First-principles data

Compound; Symmetry; Theory; Energy spacing of the two uppermost valence bands [eV]
BiMg2O2(AsO4); Cmcm; r2SCAN; 0.00
Cu2MgSiTe3S; Cm, #8; r2SCAN+rVV10; 0.03
half-Heusler ScPdBi; F-43m; r2SCAN; 0.00
gallium(III) telluride; Imm2, #44; r2SCAN+rVV10; 0.84
CsK2Mg2F7; I4/mmm, #139; r2SCAN; 0.00
Na3Tl3MgCl8; R-3m, #166; r2SCAN+rVV10; 0.29
Ca3La2UP6; C2/m, #12; r2SCAN+rVV10; 0.22
cadmium metagermanate; C2/c, #15; r2SCAN; 0.00
T1-phase NaNbO3; Cmcm; r2SCAN; 0.17
C16H22N8O; C2, #5; r2SCAN+rVV10; 0.03
strontium zirconate; Pnma, #62; r2SCAN; 0.00
PbInF4; P-1; r2SCAN; 1.66
TmSeF; Pnma, #62; r2SCAN; 0.36
C15H11AsOS2; Cc, #9; r2SCAN+rVV10; 0.00
praseodymium oxybromide; P4/nmm, #129; r2SCAN; 0.00
Ag2Sn3Te4; C2/m, #12; r2SCAN+rVV10; 0.36
Cs2Ga2As2O7; Imm2, #44; r2SCAN; 0.28
Rb3K3PbBr8; R-3m, #166; r2SCAN+rVV10; 0.68
Rb2Li2HfSe4; C2/m, #12; r2SCAN+rVV10; 0.09
cubic perovskite cesium calcium chloride; -; r2SCAN+rVV10; 0.00
RbPaH2Cl8; P-1, #2; r2SCAN+rVV10; 0.03
C14H20Cl2N4O4; P-1; r2SCAN+rVV10; 0.46
RaPb2Br6; P-31m, #162; r2SCAN+rVV10; 0.16
C20H26CdN4O12S2; P-1; r2SCAN+rVV10; 0.02
Cs2GeO2S; C2/m; r2SCAN+rVV10; 0.00
RbScCr2O8; P-3m1; r2SCAN; 0.08
TlSeS2; P1, #1; r2SCAN+rVV10; 0.54
ordered GaTeI0.5Cl0.5; Cm, #8; r2SCAN+rVV10; 0.04
Ba2TeS4; P21/m, #11; r2SCAN+rVV10; 0.00
C10H8ClN; Pca21, #29; r2SCAN+rVV10; 0.00
Rb5Se3; I4/m, #87; r2SCAN+rVV10; 0.00
La4NiO8; Cmmm, #65; r2SCAN+U; 0.19